- Mg₂CdSe₃ in Cmc2₁, #36, (110) surface plane: r2SCAN meta-GGA surface energy σ 0.43 J/m²
- Sc₄SbS₃ in P6₃/mmc, #194, (20-21) surface plane: r2SCAN meta-GGA surface energy σ 0.99 J/m²
- Pt₈Si₂B in C2/m, #12, (511) surface plane: r2SCAN meta-GGA surface energy σ 1.74 J/m²
- Ta₂Cr₂C₃ in R-3m, #166, (10-14) surface plane, spin polarisation off: DFT (PBEsol) surface energy σ 2.44 J/m²